{"formula": "KAlSn2O6", "sg": "P4/mmm", "xc": "MACE-MPA-0 (machine-learned potential)", "volume [A^3/atom]": 13.1}
{"formula": "Co1 Pd1", "sg": "R-3m", "case": "ε_biax = -1.5% in the (10-10) plane", "xc": "DFT-PBEsol", "volume [A^3/atom]": 12.6}